Relaxed structures from a DFT study of these cases:
- bis(acetylacetonato)dioxomolybdenum adsorbed on a full inhibitor layer of acetic acid (bound by AcOH → C2H3O2* + ½ H2; 7.4 per nm²) on bare W(110)
- the reaction MoO2(acac)2 → C10H13MoO6* + H* (by C-H scission; MoO2(acac)2 = bis(acetylacetonato)dioxomolybdenum) at a full inhibitor layer of acetic acid (bound by AcOH → C2H3O2* + ½ H2; 7.4 per nm²) on bare W(110)
- the reaction MoO2(acac)2 → MoO(acac)2* + O* (MoO2(acac)2 = bis(acetylacetonato)dioxomolybdenum) at a full inhibitor layer of acetic acid (bound by AcOH → C2H3O2* + ½ H2; 7.4 per nm²) on bare W(110)
- the reaction [C2H3O2]* + MoO2(acac)2 → acac* + [C2H3O2]MoO2(acac)* (MoO2(acac)2 = bis(acetylacetonato)dioxomolybdenum) at a full inhibitor layer of acetic acid (bound by AcOH → C2H3O2* + ½ H2; 7.4 per nm²) on bare W(110)
- bis(acetylacetonato)dioxomolybdenum adsorbed on a full inhibitor layer of acetic acid (bound by AcOH → C2H3O2* + ½ H2; 7.4 per nm²), less one molecule per cell, on bare W(110)
- the reaction MoO2(acac)2 → MoO(acac)2* + O* (MoO2(acac)2 = bis(acetylacetonato)dioxomolybdenum) at a full inhibitor layer of acetic acid (bound by AcOH → C2H3O2* + ½ H2; 7.4 per nm²), less one molecule per cell, on bare W(110)
- the reaction MoO2(acac)2 → C10H13MoO6* + H* (by C-H scission; MoO2(acac)2 = bis(acetylacetonato)dioxomolybdenum) at a full inhibitor layer of acetic acid (bound by AcOH → C2H3O2* + ½ H2; 7.4 per nm²), less one molecule per cell, on bare W(110)
- the reaction [C2H3O2]* + MoO2(acac)2 → acac* + [C2H3O2]MoO2(acac)* (MoO2(acac)2 = bis(acetylacetonato)dioxomolybdenum) at a full inhibitor layer of acetic acid (bound by AcOH → C2H3O2* + ½ H2; 7.4 per nm²), less one molecule per cell, on bare W(110)

They can include metastable forms and reference structures, such as a clean host or a free molecule. Learned potentials proposed many of the starting structures, and made any amorphous part.

A slab (C32H47MoO28W84), relaxed in r2SCAN+rVV10 with the first 42 atoms held:
192
Lattice="12.9382 0 0 -5.9863 11.47 0 0 0 32.5" pbc="T T F"
W 3.862 0.273 6
W 11.586 0.819 6
W 6.373 1.365 6
W 1.159 1.912 6
W 8.883 2.458 6
W 3.669 3.004 6
W -1.545 3.55 6
W 6.179 4.096 6
W 0.965 4.643 6
W 8.69 5.189 6
W 3.476 5.735 6
W -1.738 6.281 6
W 5.986 6.827 6
W 0.772 7.374 6
W 8.497 7.92 6
W 3.283 8.466 6
W -1.931 9.012 6
W 5.793 9.558 6
W 0.579 10.104 6
W -4.635 10.651 6
W 3.09 11.197 6
W 0 0 8.235
W 7.724 0.546 8.235
W 2.51 1.092 8.235
W 10.235 1.639 8.235
W 5.021 2.185 8.235
W -0.193 2.731 8.235
W 7.531 3.277 8.235
W 2.317 3.823 8.235
W 10.042 4.37 8.235
W 4.828 4.916 8.235
W -0.386 5.462 8.235
W 7.338 6.008 8.235
W 2.124 6.554 8.235
W -3.09 7.101 8.235
W 4.635 7.647 8.235
W -0.579 8.193 8.235
W 7.145 8.739 8.235
W 1.931 9.285 8.235
W -3.283 9.832 8.235
W 4.441 10.378 8.235
W -0.772 10.924 8.235
W -1.552 3.552 10.45
W -1.927 9.011 10.446
W 3.856 0.275 10.466
W 11.586 0.814 10.457
W 6.37 1.365 10.483
W 1.161 1.917 10.462
W 8.882 2.455 10.457
W 3.674 3.012 10.471
W 6.171 4.092 10.476
W 0.975 4.64 10.463
W 8.68 5.192 10.455
W 3.482 5.732 10.47
W -1.728 6.285 10.453
W 5.976 6.824 10.474
W 0.778 7.37 10.477
W 8.499 7.92 10.453
W 3.281 8.464 10.467
W 5.795 9.563 10.473
W 0.579 10.107 10.461
W -4.628 10.652 10.458
W 3.088 11.195 10.455
W -0.21 2.735 12.635
W 10.04 4.37 12.637
W -3.093 7.117 12.647
W 12.92 0.023 12.654
W 7.724 0.524 12.686
W 2.532 1.075 12.679
W 10.195 1.66 12.661
W 5.025 2.18 12.699
W 7.518 3.272 12.664
W 2.3 3.828 12.691
W -0.395 5.472 12.655
W 7.362 5.984 12.658
W 2.141 6.546 12.683
W 4.663 7.657 12.673
W -0.58 8.185 12.677
W 7.15 8.761 12.653
W 1.966 9.263 12.662
W -3.287 9.822 12.669
W 4.436 10.406 12.676
W -0.757 10.89 12.658
W 4.811 4.932 12.786
O 12.703 0.012 14.719
O 10.157 1.951 14.736
O -0.099 2.837 14.704
O 7.353 3.137 14.716
O 1.98 3.611 14.725
O 9.989 4.17 14.708
O -0.431 5.682 14.721
O 7.656 6.076 14.702
O -3.259 6.986 14.702
O 6.955 8.692 14.726
O 2.035 9.031 14.728
O -3.308 10.035 14.708
O -0.559 10.904 14.713
O 7.491 0.27 14.766
O 2.466 0.781 14.757
O 5.304 2.273 14.769
O 4.832 5.008 14.752
O 2.239 6.817 14.773
O -0.627 7.902 14.752
O 4.894 7.86 14.758
O 4.639 10.682 14.754
C 10.022 3.064 15.323
C 0.942 3.206 15.323
C 8.659 6.539 15.311
C -0.598 6.779 15.334
C 2.239 7.947 15.348
C -3.478 11.124 15.336
C 0.501 11.211 15.336
C 5.637 11.212 15.326
C 6.351 2.688 15.355
C 5.914 8.322 15.35
C 4.841 5.121 16.053
H 2.77 5.026 16.427
H 3.591 3.484 16.519
O 5.76 5.64 16.675
C 11.546 0.125 16.768
H 11.651 1.206 16.813
C 6.453 2.639 16.841
C 9.888 3.106 16.812
C 0.912 3.168 16.816
C 3.676 4.538 16.776
C 8.672 6.597 16.802
C -0.748 6.707 16.819
C 2.492 8.027 16.821
C 5.885 8.488 16.835
C 0.526 10.9 16.797
C -3.634 11.026 16.814
H 0.261 9.849 16.912
H 2.938 8.992 17.049
H -4.222 10.137 17.044
H 7.254 1.951 17.113
H 9.089 3.796 17.074
H -1.462 5.92 17.059
H 3.144 7.217 17.141
H 8.949 7.608 17.11
H 5.051 9.129 17.107
H 1.895 0.451 17.226
H 9.669 2.121 17.214
H 0.026 2.644 17.159
H 1.806 2.689 17.215
H 10.82 3.479 17.25
H 6.721 3.626 17.214
H 0.89 4.189 17.202
H 9.444 5.927 17.179
H 7.706 6.309 17.199
H -1.081 7.657 17.23
H 6.817 8.927 17.181
H 1.507 11.089 17.226
H 4.606 11.305 17.204
H 5.756 0.017 17.322
H 5.52 2.318 17.293
H 0.205 6.418 17.266
H 5.729 7.519 17.302
H -2.65 10.914 17.273
H 6.388 11.163 17.327
H 1.553 7.965 17.374
H 3.807 4.649 17.852
O 3.784 1.641 18.389
H 6.106 5.456 18.969
H 1.337 5.549 19.291
H -0.306 4.895 19.582
H 7.475 4.666 19.723
O 5.356 3.156 19.938
C 0.722 4.927 19.943
C 6.531 5.174 19.939
H 7.137 10.721 19.857
O 2.588 3.495 20.016
Mo 3.938 1.711 20.091
C 1.334 3.558 20.052
C 0.491 2.436 20.213
H -0.579 2.594 20.201
C 0.948 1.147 20.426
O 4.915 0.402 20.546
O 2.19 0.8 20.5
H 6.725 6.06 20.54
C 12.93 0.012 20.617
H 11.892 0.333 20.555
C 5.605 4.22 20.618
H 0.721 5.392 20.933
H 7.127 11.015 21.587
C 5.081 4.486 21.875
O 3.863 2.481 22.11
H 5.363 5.411 22.357
C 4.26 3.588 22.577
C 3.808 3.915 23.968
H 2.721 4.033 23.965
H 4.266 4.822 24.356
H 4.032 3.074 24.626

A slab (C32H47MoO28W84), relaxed in r2SCAN+rVV10 with the first 42 atoms held:
192
Lattice="12.9382 0 0 -5.9863 11.47 0 0 0 32.5" pbc="T T F"
W 3.862 0.273 6
W 11.586 0.819 6
W 6.373 1.365 6
W 1.159 1.912 6
W 8.883 2.458 6
W 3.669 3.004 6
W -1.545 3.55 6
W 6.179 4.096 6
W 0.965 4.643 6
W 8.69 5.189 6
W 3.476 5.735 6
W -1.738 6.281 6
W 5.986 6.827 6
W 0.772 7.374 6
W 8.497 7.92 6
W 3.283 8.466 6
W -1.931 9.012 6
W 5.793 9.558 6
W 0.579 10.104 6
W -4.635 10.651 6
W 3.09 11.197 6
W 0 0 8.235
W 7.724 0.546 8.235
W 2.51 1.092 8.235
W 10.235 1.639 8.235
W 5.021 2.185 8.235
W -0.193 2.731 8.235
W 7.531 3.277 8.235
W 2.317 3.823 8.235
W 10.042 4.37 8.235
W 4.828 4.916 8.235
W -0.386 5.462 8.235
W 7.338 6.008 8.235
W 2.124 6.554 8.235
W -3.09 7.101 8.235
W 4.635 7.647 8.235
W -0.579 8.193 8.235
W 7.145 8.739 8.235
W 1.931 9.285 8.235
W -3.283 9.832 8.235
W 4.441 10.378 8.235
W -0.772 10.924 8.235
W -1.927 9.01 10.445
W 3.856 0.275 10.466
W 11.586 0.814 10.457
W 6.37 1.364 10.483
W 1.16 1.918 10.461
W 8.881 2.455 10.457
W 3.673 3.012 10.471
W -1.553 3.552 10.45
W 6.17 4.092 10.477
W 0.974 4.64 10.464
W 8.68 5.192 10.456
W 3.482 5.732 10.47
W -1.728 6.285 10.454
W 5.976 6.824 10.473
W 0.778 7.371 10.477
W 8.499 7.919 10.453
W 3.281 8.464 10.467
W 5.795 9.563 10.472
W 0.578 10.107 10.461
W -4.629 10.652 10.458
W 3.088 11.195 10.454
W -0.211 2.735 12.635
W 10.039 4.369 12.637
W -3.094 7.118 12.648
W 12.92 0.024 12.655
W 7.725 0.523 12.685
W 2.531 1.076 12.677
W 10.194 1.66 12.662
W 5.024 2.179 12.698
W 7.517 3.271 12.666
W 2.299 3.829 12.691
W -0.396 5.472 12.655
W 7.361 5.982 12.658
W 2.141 6.545 12.683
W 4.663 7.657 12.674
W -0.581 8.186 12.677
W 7.149 8.761 12.653
W 1.966 9.262 12.663
W -3.289 9.822 12.67
W 4.436 10.406 12.676
W -0.758 10.889 12.658
W 4.812 4.931 12.785
O 12.703 0.013 14.72
O 10.156 1.951 14.737
O -0.1 2.838 14.704
O 7.348 3.133 14.721
O 1.978 3.617 14.726
O 9.987 4.169 14.709
O -0.433 5.683 14.722
O 7.655 6.074 14.702
O -3.26 6.986 14.702
O 6.957 8.691 14.723
O 2.037 9.028 14.73
O -3.31 10.04 14.711
O -0.557 10.903 14.715
O 7.493 0.268 14.764
O 2.468 0.786 14.752
O 5.3 2.267 14.767
O 4.83 5.006 14.75
O 2.24 6.813 14.774
O -0.628 7.903 14.751
O 4.894 7.863 14.759
O 4.639 10.683 14.754
C 10.019 3.063 15.323
C 0.94 3.209 15.323
C 8.658 6.537 15.311
C -0.601 6.781 15.333
C 2.242 7.943 15.349
C 5.915 8.324 15.35
C -3.471 11.131 15.336
C 0.505 11.208 15.336
C 5.637 11.213 15.326
C 6.346 2.682 15.356
C 4.844 5.111 16.052
H 3.601 3.454 16.483
H 2.785 5.001 16.469
O 5.751 5.654 16.672
C 11.544 0.127 16.768
H 11.644 1.209 16.811
C 6.44 2.63 16.843
C 9.88 3.105 16.812
C 0.907 3.171 16.816
C 3.698 4.496 16.779
C 8.671 6.592 16.802
C -0.755 6.713 16.818
C 2.501 8.02 16.821
C 5.89 8.496 16.834
C 0.538 10.892 16.795
C -3.6 11.052 16.818
H 0.274 9.84 16.908
H 7.246 1.951 17.119
H 9.075 3.79 17.07
H -1.467 5.925 17.059
H 3.16 7.213 17.133
H 8.954 7.6 17.113
H 2.943 8.986 17.051
H 5.055 9.136 17.106
H -4.093 10.117 17.083
H 1.848 0.44 17.212
H 9.667 2.119 17.215
H 0.029 2.631 17.157
H 1.807 2.711 17.223
H 6.697 3.62 17.218
H 0.859 4.193 17.199
H 9.437 5.915 17.178
H 7.702 6.31 17.197
H -1.091 7.665 17.225
H 6.822 8.939 17.174
H 1.521 11.08 17.218
H 4.605 11.304 17.203
H 5.772 0.006 17.328
H 5.508 2.301 17.293
H 10.807 3.486 17.252
H 0.198 6.43 17.27
H 5.737 7.528 17.305
H -2.605 11.06 17.267
H 6.388 11.169 17.328
H 1.566 7.949 17.378
H 3.853 4.57 17.854
O 3.779 1.661 18.494
H 6.263 5.408 18.929
H 1.519 5.63 19.201
H -0.142 5.056 19.548
H 7.627 4.558 19.63
C 0.89 5.071 19.896
C 6.719 5.113 19.881
O 5.459 3.148 19.959
H 7.169 10.868 20.022
O 2.71 3.596 20.11
C 1.457 3.691 20.077
Mo 3.991 1.763 20.188
C 0.579 2.595 20.23
H -0.484 2.779 20.159
C 0.992 1.308 20.522
H 6.981 5.994 20.463
O 4.927 0.426 20.645
H 11.914 0.545 20.587
C 5.776 4.213 20.608
C 0 0.207 20.724
O 2.22 0.937 20.668
H 0.922 5.596 20.855
H -5.869 11.263 21.728
C 5.305 4.527 21.874
O 4.012 2.581 22.189
H 5.644 5.447 22.329
C 4.467 3.681 22.619
C 4.071 4.058 24.015
H 3.002 4.283 24.027
H 4.62 4.922 24.385
H 4.225 3.206 24.678

A slab (C30H44MoO26W84), relaxed in r2SCAN+rVV10 with the first 42 atoms held:
185
Lattice="12.9382 0 0 -5.9863 11.47 0 0 0 32.5" pbc="T T F"
W 3.862 0.273 6
W 11.586 0.819 6
W 6.373 1.365 6
W 1.159 1.912 6
W 8.883 2.458 6
W 3.669 3.004 6
W -1.545 3.55 6
W 6.179 4.096 6
W 0.965 4.643 6
W 8.69 5.189 6
W 3.476 5.735 6
W -1.738 6.281 6
W 5.986 6.827 6
W 0.772 7.374 6
W 8.497 7.92 6
W 3.283 8.466 6
W -1.931 9.012 6
W 5.793 9.558 6
W 0.579 10.104 6
W -4.635 10.651 6
W 3.09 11.197 6
W 0 0 8.235
W 7.724 0.546 8.235
W 2.51 1.092 8.235
W 10.235 1.639 8.235
W 5.021 2.185 8.235
W -0.193 2.731 8.235
W 7.531 3.277 8.235
W 2.317 3.823 8.235
W 10.042 4.37 8.235
W 4.828 4.916 8.235
W -0.386 5.462 8.235
W 7.338 6.008 8.235
W 2.124 6.554 8.235
W -3.09 7.101 8.235
W 4.635 7.647 8.235
W -0.579 8.193 8.235
W 7.145 8.739 8.235
W 1.931 9.285 8.235
W -3.283 9.832 8.235
W 4.441 10.378 8.235
W -0.772 10.924 8.235
W 3.857 0.274 10.469
W 11.592 0.815 10.468
W 6.374 1.364 10.483
W 1.157 1.919 10.472
W 8.887 2.456 10.464
W 3.67 3.005 10.459
W -1.551 3.55 10.466
W 6.18 4.089 10.467
W 0.967 4.639 10.468
W 8.684 5.191 10.464
W 3.477 5.735 10.469
W -1.735 6.284 10.463
W 5.974 6.812 10.451
W 0.772 7.369 10.479
W 8.494 7.922 10.46
W 3.279 8.465 10.461
W -1.929 9.014 10.452
W 5.799 9.561 10.464
W 0.577 10.109 10.463
W -4.62 10.67 10.454
W 3.092 11.193 10.455
W 7.156 8.747 12.543
W 12.927 0.001 12.681
W 7.733 0.534 12.685
W 2.526 1.078 12.686
W 10.217 1.645 12.667
W 5.011 2.198 12.685
W -0.18 2.727 12.677
W 7.511 3.289 12.67
W 2.316 3.837 12.69
W 10.04 4.356 12.668
W 4.814 4.935 12.68
W -0.412 5.469 12.672
W 7.35 6.012 12.666
W 2.117 6.552 12.677
W -3.108 7.116 12.662
W 4.679 7.652 12.664
W -0.591 8.192 12.681
W 1.957 9.27 12.66
W -3.293 9.829 12.687
W 4.448 10.364 12.681
W -0.758 10.902 12.661
O 10.239 1.885 14.741
O 7.299 3.217 14.741
O 2.101 3.706 14.748
O 10 4.1 14.748
O 4.893 5.225 14.74
O -0.46 5.696 14.742
O -3.269 6.945 14.722
O 4.804 7.452 14.749
O 1.979 9.049 14.723
O 4.612 10.524 14.737
O -0.558 10.965 14.721
O 7.493 0.337 14.769
O 2.496 0.807 14.759
O 5.23 2.385 14.764
O 0.037 2.86 14.759
O 7.571 6.215 14.762
O 2.156 6.828 14.777
O -0.65 7.916 14.753
O -3.303 10.057 14.75
O 6.701 11.294 14.754
C 6.247 2.858 15.349
C 10.105 2.988 15.345
C 4.893 6.338 15.347
C -0.622 6.797 15.347
C 2.136 7.961 15.347
C 5.62 10.984 15.349
C 0.492 11.309 15.34
C 1.077 3.274 15.352
C 8.648 6.538 15.351
C -3.397 11.163 15.361
C 6.241 2.997 16.839
C 10.063 2.983 16.84
C 1.112 3.272 16.847
C 5.011 6.316 16.832
C 8.764 6.423 16.831
C -0.76 6.757 16.835
C 2.331 8.065 16.827
C 0.485 11.101 16.821
C 5.549 11.143 16.824
C -3.426 11.15 16.853
H 9.442 5.599 17.046
H 3.213 8.686 17.006
H 0.117 10.095 17.021
H 12.053 0.586 17.116
H 6.639 3.976 17.103
H 5.953 5.844 17.098
H -1.414 5.935 17.114
H 3.111 0.537 17.244
H 10.101 1.967 17.22
H 2.059 2.848 17.182
H 5.234 2.876 17.233
H 9.147 3.469 17.177
H 10.909 3.556 17.229
H 1.059 4.304 17.202
H -3.746 7.334 17.247
H 5.001 7.318 17.248
H -1.158 7.696 17.215
H -3.015 10.218 17.237
H -4.463 11.224 17.191
H 1.479 11.241 17.242
H 4.511 11.16 17.152
H 5.765 0.32 17.286
H 6.905 2.25 17.278
H 0.279 2.704 17.254
H 4.211 5.704 17.255
H 7.807 6.239 17.304
H 0.215 6.566 17.287
H 2.467 7.09 17.286
H 1.478 8.57 17.277
H 6.056 10.297 17.296
O 7.135 8.667 17.866
H -0.686 1.533 19.338
H 5.643 4.256 19.444
H 2.637 9.792 19.383
Mo 7.243 8.578 19.571
O 5.072 9.077 19.622
H 1.021 1.629 19.74
O 7.397 10.604 19.729
O 6.495 6.709 19.795
O -4.092 8.142 19.93
C 4.099 8.374 20.013
C 0.035 1.399 20.15
C 5.342 6.242 20.136
C 2.791 9.087 20.2
C 4.186 6.994 20.284
H 1.944 8.407 20.274
C 5.33 4.763 20.36
H 3.287 6.477 20.589
C 6.945 11.441 20.597
H 4.348 4.399 20.654
H -0.205 2.091 20.954
H 6.062 4.509 21.13
H 2.849 9.674 21.122
O 6.759 8.771 21.684
C 6.439 11.103 21.844
C 6.393 9.788 22.34
H 12.084 0.434 22.483
H 5.063 8.835 23.693
C 5.904 9.531 23.735
H 5.6 10.441 24.248
H 6.694 9.037 24.304

A slab (C30H44MoO26W84), relaxed in r2SCAN+rVV10 with the first 42 atoms held:
185
Lattice="12.9382 0 0 -5.9863 11.47 0 0 0 32.5" pbc="T T F"
W 3.862 0.273 6
W 11.586 0.819 6
W 6.373 1.365 6
W 1.159 1.912 6
W 8.883 2.458 6
W 3.669 3.004 6
W -1.545 3.55 6
W 6.179 4.096 6
W 0.965 4.643 6
W 8.69 5.189 6
W 3.476 5.735 6
W -1.738 6.281 6
W 5.986 6.827 6
W 0.772 7.374 6
W 8.497 7.92 6
W 3.283 8.466 6
W -1.931 9.012 6
W 5.793 9.558 6
W 0.579 10.104 6
W -4.635 10.651 6
W 3.09 11.197 6
W 0 0 8.235
W 7.724 0.546 8.235
W 2.51 1.092 8.235
W 10.235 1.639 8.235
W 5.021 2.185 8.235
W -0.193 2.731 8.235
W 7.531 3.277 8.235
W 2.317 3.823 8.235
W 10.042 4.37 8.235
W 4.828 4.916 8.235
W -0.386 5.462 8.235
W 7.338 6.008 8.235
W 2.124 6.554 8.235
W -3.09 7.101 8.235
W 4.635 7.647 8.235
W -0.579 8.193 8.235
W 7.145 8.739 8.235
W 1.931 9.285 8.235
W -3.283 9.832 8.235
W 4.441 10.378 8.235
W -0.772 10.924 8.235
W 5.972 6.812 10.449
W 3.857 0.272 10.469
W 11.591 0.816 10.469
W 6.374 1.364 10.483
W 1.156 1.918 10.472
W 8.886 2.457 10.466
W 3.67 3.005 10.458
W -1.553 3.548 10.466
W 6.179 4.089 10.466
W 0.967 4.639 10.466
W 8.684 5.191 10.462
W 3.478 5.735 10.466
W -1.735 6.284 10.463
W 0.772 7.369 10.479
W 8.495 7.923 10.459
W 3.278 8.465 10.461
W -1.928 9.013 10.453
W 5.798 9.561 10.464
W 0.577 10.109 10.464
W -4.62 10.67 10.455
W 3.093 11.195 10.456
W 7.154 8.749 12.538
W 12.928 0.001 12.684
W 7.735 0.535 12.684
W 2.527 1.078 12.683
W 10.216 1.648 12.675
W 5.011 2.199 12.684
W -0.18 2.725 12.679
W 7.51 3.293 12.672
W 2.317 3.838 12.684
W 10.035 4.36 12.669
W 4.812 4.936 12.682
W -0.414 5.467 12.666
W 7.345 6.012 12.659
W 2.116 6.551 12.673
W -3.108 7.115 12.661
W 4.676 7.652 12.661
W -0.591 8.191 12.683
W 1.957 9.269 12.661
W -3.292 9.83 12.688
W 4.448 10.366 12.685
W -0.757 10.899 12.664
O 10.239 1.903 14.745
O 7.295 3.221 14.744
O 2.108 3.71 14.746
O 9.991 4.118 14.749
O 4.887 5.228 14.741
O -0.463 5.681 14.734
O 7.54 6.271 14.743
O -3.294 6.987 14.731
O 4.793 7.456 14.749
O 1.974 9.039 14.723
O 4.617 10.522 14.743
O -0.55 10.964 14.728
O 7.499 0.339 14.766
O 2.503 0.813 14.761
O 5.229 2.384 14.759
O 0.046 2.86 14.76
O 2.146 6.818 14.762
O -0.657 7.902 14.763
O -3.303 10.061 14.753
O 6.71 11.281 14.767
C 6.244 2.854 15.35
C 10.099 3.008 15.347
C 4.882 6.341 15.349
C 8.586 6.666 15.346
C -0.636 6.777 15.344
C 2.112 7.945 15.342
C 0.502 11.311 15.342
C 1.086 3.278 15.351
C 5.631 10.96 15.36
C -3.388 11.17 15.36
C 6.231 2.983 16.84
C 10.082 2.991 16.842
C 1.102 3.267 16.847
C 4.994 6.321 16.835
C -0.815 6.705 16.828
C 8.538 6.813 16.828
C 2.246 8.02 16.826
C 0.51 11.106 16.824
C 5.562 11.078 16.844
C -3.397 11.143 16.854
H -1.585 5.965 17.048
H 0.14 10.103 17.031
H 6.491 4.005 17.11
H 5.982 5.954 17.11
H 7.738 7.504 17.107
H 3.077 8.685 17.072
H 12.13 0.467 17.177
H 9.571 2.098 17.197
H 0.816 2.277 17.209
H 5.25 2.73 17.237
H 11.114 2.951 17.201
H 2.091 3.53 17.216
H 9.607 3.889 17.232
H 0.368 3.986 17.217
H 4.257 5.628 17.246
H -3.461 7.197 17.211
H -1.098 7.673 17.235
H 1.343 8.458 17.249
H -2.681 10.402 17.21
H -4.388 10.834 17.199
H 1.512 11.237 17.23
H 4.524 11.176 17.157
H 5.805 0.335 17.297
H 2.82 0.657 17.257
H 6.992 2.332 17.272
H 8.309 5.854 17.298
H 0.112 6.365 17.295
H 2.412 7.04 17.263
H 4.878 7.312 17.263
H 5.976 10.179 17.314
O 6.567 8.574 18.618
H 4.722 4.019 19.298
H 1.774 9.649 19.411
H 0.915 8.166 19.925
O 4.115 8.793 19.89
C 3.081 8.085 20.041
C 4.26 5.919 20.125
O 5.458 6.396 20.052
C 1.77 8.814 20.112
H 3.179 4.054 20.186
C 4.202 4.425 20.168
H 2.158 6.16 20.243
C 3.103 6.681 20.16
Mo 6.239 8.245 20.267
H 11.513 1.216 20.425
O 6.334 10.22 20.751
O 7.697 7.721 20.956
H 4.737 4.069 21.052
H 1.667 9.24 21.116
C 11.867 0.941 21.422
H -0.007 1.182 21.46
C 5.701 10.937 21.61
H 11.334 1.521 22.171
O 5.265 8.15 22.218
C 4.914 10.442 22.641
C 4.752 9.072 22.913
H 4.438 11.155 23.299
H 3.069 8.076 23.732
C 3.937 8.634 24.093
H 4.525 7.943 24.699
H 3.6 9.468 24.705

A slab (C30H44MoO26W84), relaxed in r2SCAN+rVV10 with the first 42 atoms held:
185
Lattice="12.9382 0 0 -5.9863 11.47 0 0 0 32.5" pbc="T T F"
W 3.862 0.273 6
W 11.586 0.819 6
W 6.373 1.365 6
W 1.159 1.912 6
W 8.883 2.458 6
W 3.669 3.004 6
W -1.545 3.55 6
W 6.179 4.096 6
W 0.965 4.643 6
W 8.69 5.189 6
W 3.476 5.735 6
W -1.738 6.281 6
W 5.986 6.827 6
W 0.772 7.374 6
W 8.497 7.92 6
W 3.283 8.466 6
W -1.931 9.012 6
W 5.793 9.558 6
W 0.579 10.104 6
W -4.635 10.651 6
W 3.09 11.197 6
W 0 0 8.235
W 7.724 0.546 8.235
W 2.51 1.092 8.235
W 10.235 1.639 8.235
W 5.021 2.185 8.235
W -0.193 2.731 8.235
W 7.531 3.277 8.235
W 2.317 3.823 8.235
W 10.042 4.37 8.235
W 4.828 4.916 8.235
W -0.386 5.462 8.235
W 7.338 6.008 8.235
W 2.124 6.554 8.235
W -3.09 7.101 8.235
W 4.635 7.647 8.235
W -0.579 8.193 8.235
W 7.145 8.739 8.235
W 1.931 9.285 8.235
W -3.283 9.832 8.235
W 4.441 10.378 8.235
W -0.772 10.924 8.235
W 3.671 3.006 10.449
W 5.969 6.809 10.441
W 3.859 0.276 10.472
W 11.597 0.814 10.474
W 6.378 1.365 10.48
W 1.156 1.92 10.476
W 8.891 2.455 10.459
W -1.549 3.552 10.461
W 6.182 4.085 10.461
W 0.968 4.643 10.465
W 8.684 5.191 10.459
W 3.474 5.736 10.463
W -1.739 6.29 10.467
W 0.769 7.373 10.478
W 8.493 7.921 10.467
W 3.278 8.465 10.461
W -1.933 9.018 10.461
W 5.801 9.559 10.471
W 0.576 10.111 10.463
W -4.62 10.667 10.47
W 3.098 11.191 10.452
W 7.141 8.712 12.554
W 12.901 0.035 12.722
W 7.755 0.54 12.677
W 2.542 1.114 12.669
W 10.225 1.647 12.658
W 5.022 2.202 12.688
W -0.171 2.743 12.675
W 7.518 3.282 12.67
W 2.32 3.854 12.689
W 10.04 4.355 12.657
W 4.808 4.92 12.664
W -0.415 5.484 12.672
W 7.347 6.011 12.655
W 2.103 6.557 12.679
W -3.119 7.108 12.689
W 4.687 7.648 12.666
W -0.603 8.197 12.682
W 1.955 9.27 12.661
W -3.252 9.838 12.72
W 4.444 10.352 12.699
W -0.742 10.909 12.669
H -5.009 10.037 13.572
O 7.563 0.352 14.749
O 2.537 0.89 14.732
O 10.275 1.902 14.726
O 5.247 2.378 14.747
O 0.048 2.914 14.74
O 7.309 3.215 14.736
O 2.111 3.746 14.737
O 10.047 4.111 14.723
O 4.875 5.176 14.699
O -0.459 5.708 14.733
O 7.535 6.13 14.716
O 4.78 7.396 14.732
O 1.974 9.053 14.711
O 4.599 10.53 14.73
O -0.482 10.986 14.719
O 12.578 0.042 14.811
O 2.146 6.84 14.755
O -3.315 6.877 14.763
O -0.669 7.923 14.75
O -3.078 10.165 14.789
C 6.259 2.848 15.348
C 10.218 3.013 15.331
C 1.086 3.321 15.347
C 4.863 6.277 15.333
C 8.608 6.389 15.349
C -0.623 6.805 15.347
C 2.135 7.967 15.346
C 0.573 11.319 15.338
C 5.537 11.097 15.38
C -3.215 11.283 15.366
H 6.51 8.731 15.888
H -4.593 8.953 16.126
C 7.358 8.845 16.552
C 6.242 2.97 16.834
C 10.37 3.023 16.816
C 1.097 3.298 16.838
H 8.612 4.932 16.844
C 8.668 6.019 16.789
C 4.96 6.231 16.807
C -0.737 6.765 16.833
C 2.349 8.057 16.815
C 0.599 11.097 16.813
C 5.322 11.275 16.838
C -3.118 11.351 16.85
H 10.371 0.343 16.977
H 3.238 8.664 16.997
H 0.18 10.112 17.017
H 11.223 2.411 17.094
H 6.453 4.001 17.111
H -1.332 5.902 17.125
H 5.959 5.9 17.087
H 3.177 0.878 17.16
H 0.873 2.288 17.185
H 5.276 2.679 17.239
H 2.064 3.618 17.218
H 0.317 3.96 17.218
H 10.503 4.035 17.184
H 4.253 5.507 17.212
H 9.586 6.37 17.248
H -1.188 7.681 17.209
H -2.423 10.597 17.214
H 1.609 11.17 17.21
H 12.137 0.333 17.304
H 5.938 0.351 17.31
H 7.032 2.35 17.263
H 9.485 2.585 17.286
H 7.829 6.438 17.336
H 0.252 6.641 17.277
H 2.487 7.087 17.28
H 4.812 7.2 17.26
H 1.519 8.575 17.291
H 5.217 10.304 17.321
H -4.099 11.126 17.279
C 7.193 8.802 17.903
O 5.939 8.722 18.384
H -3.654 8.891 18.406
C 8.289 8.852 18.829
H 7.529 4.071 19.426
O 3.843 7.336 19.456
H 8.807 5.251 19.697
O 6.391 6.39 19.773
Mo 5.112 8.295 20.1
C 7.989 4.711 20.182
C 8.157 8.871 20.194
H -2.649 9.034 20.538
O 4.381 9.784 20.464
C 6.976 5.722 20.658
O 7.024 8.818 20.82
H 8.39 4.096 20.984
C -3.583 8.962 21.093
H -3.551 8.086 21.746
H -3.685 9.835 21.743
C 6.749 5.854 22.047
O 5.043 7.503 21.96
C 5.8 6.69 22.608
H 7.311 5.219 22.716
C 5.571 6.699 24.087
H 4.51 6.55 24.293
H 5.836 7.685 24.476
H 6.157 5.939 24.598
